First-principles data

Crystal; Symmetry; System; Functional; Remark; Result
Cu2AuGeTe4; I-42m, tetragonal; neutral copper-site vacancy, 32-atom simulation cell; r2SCAN+SOC; -; electronic DOS in a window of about ±0.4 eV centered on the Fermi energy 0.477 states/eV per atom
ZnRh2Y2; Immm, orthorhombic; -; r2SCAN; -; electronic DOS in a window of about ±0.4 eV centered on the Fermi energy 0.487 states/eV per atom
Ta3FeS6; P6322; -; r2SCAN; doubtful: the cell isn't fully relaxed; "electronic DOS in a window of about ±0.4 eV centered on the Fermi energy 0.484 states/eV per atom; degree of spin polarisation around EF -18.95 %; max. atomic spin moment ms 3.177 Bohr magnetons"
A15 IrTi3; Pm-3n, cubic; titanium-site bismuth, substitution level 1/24; r2SCAN; -; electronic DOS in a window of about ±0.4 eV centered on the Fermi energy 1.173 states/eV per atom
ordered Zr0.5Ti0.5Se2; P2/m, monoclinic; selenium-site germanium (next to 2 Ti and 1 Zr), substitution level 1/16; optPBE-vdW; -; electronic DOS in a window of about ±0.4 eV centered on the Fermi energy 0.422 states/eV per atom
MnRbAs; P4/nmm, tetragonal; neutral rubidium-site vacancy, 24-atom simulation cell; MGGAC; -; "electronic DOS in a window of about ±0.4 eV centered on the Fermi energy 0.386 states/eV per atom; net spin magnetization integrated over the cell 0.000 Bohr magnetons; max. atomic spin moment ms 3.913 Bohr magnetons"
rhombohedral MoB2; -; -; r2SCAN+rVV10; -; electronic DOS in a window of about ±0.4 eV centered on the Fermi energy 0.283 states/eV per atom
ordered Ba0.5Sr0.5AgSn6; I4/mmm, tetragonal; -; r2SCAN; -; "electronic DOS in a window of about ±0.4 eV centered on the Fermi energy 0.391 states/eV per atom; E_mix (ref. BaAgSn6 and SrAgSn6, both P4/mmm) 0.197 meV/atom"
AlMoTiC; P63mc, hexagonal; neutral molybdenum-site vacancy, 32-atom simulation cell; HSE03; -; electronic DOS in a window of about ±0.4 eV centered on the Fermi energy 0.366 states/eV per atom
rock salt MnN; Fm-3m, cubic; manganese-site lead, substitution level 1/16; HSE06; not the ground state; "electronic DOS in a window of about ±0.4 eV centered on the Fermi energy 0.210 states/eV per atom; degree of spin polarisation around EF 95.90 %; max. atomic spin moment ms 3.945 Bohr magnetons"
LaTi15Ni8; Imm2; -; HISS; -; electronic DOS in a window of about ±0.4 eV centered on the Fermi energy 0.627 states/eV per atom
Sr3Zn2Sn2; Immm; neutral Sn interstitial, 35-atom cell; HSE06; -; electronic DOS in a window of about ±0.4 eV centered on the Fermi energy 0.347 states/eV per atom
α-Ta2C; P-3m1; Cd substituting for Ta, 1 in 18; r2SCAN+SOC; -; electronic DOS in a window of about ±0.4 eV centered on the Fermi energy 0.247 states/eV per atom
Ni2AgTe3; P-3m1; neutral Ag vacancy, 36-atom cell; optB86b-vdW; -; electronic DOS in a window of about ±0.4 eV centered on the Fermi energy 0.420 states/eV per atom
güggenite (Cu2MgO3); -; -; OFR2; -; electronic DOS in a window of about ±0.4 eV centered on the Fermi energy 0.350 states/eV per atom
Sn3Pt2; P63/mmc, hexagonal; platinum-site copper, 25% Cu substitution; vdW-DF3-opt2; -; electronic DOS in a window of about ±0.4 eV centered on the Fermi energy 0.342 states/eV per atom
Ag6Al; C2/m; Pt substituting for Ag (next to 11 Ag and 1 Al), 1 in 24; r2SCAN; -; electronic DOS in a window of about ±0.4 eV centered on the Fermi energy 0.272 states/eV per atom
ordered Sc1.5Al0.5N; P63/mmc, hexagonal; neutral nitrogen-site vacancy, 48-atom simulation cell; r2SCAN+D3(BJ)-ATM; -; electronic DOS in a window of about ±0.4 eV centered on the Fermi energy 0.369 states/eV per atom
Rh5Ba2Ge4; Fmmm, orthorhombic; neutral barium-site vacancy, 33-atom simulation cell; r2SCAN+SOC; -; electronic DOS in a window of about ±0.4 eV centered on the Fermi energy 0.375 states/eV per atom
Rh2IrTa3; P4/mmm, tetragonal; -; HSE12s; -; electronic DOS in a window of about ±0.4 eV centered on the Fermi energy 0.652 states/eV per atom
AlMn2Ti; Fm-3m, cubic; -; rMS-RPBEl; doubtful; "electronic DOS in a window of about ±0.4 eV centered on the Fermi energy 0.545 states/eV per atom; degree of spin polarisation around EF -80.32 %; max. atomic spin moment ms 1.928 Bohr magnetons"
WTiCN; P3, trigonal; titanium-site vanadium (site 3 of 3), substitution level 1/9; r2SCAN; -; electronic DOS in a window of about ±0.4 eV centered on the Fermi energy 0.323 states/eV per atom
Ni5CoFe5Mn; P4mm, tetragonal; nickel-site copper (site 2 of 5), 10% Cu substitution; r2SCAN; doubtful: it relaxed to a cell whose proportions differ from the given one's by over 8%; "electronic DOS in a window of about ±0.4 eV centered on the Fermi energy 0.661 states/eV per atom; degree of spin polarisation around EF -57.83 %; net spin magnetization integrated over the cell 46.54 Bohr magnetons; max. atomic spin moment ms 3.540 Bohr magnetons"
Ba5Ge2Bi; Fmmm; -; TM; -; electronic DOS in a window of about ±0.4 eV centered on the Fermi energy 0.540 states/eV per atom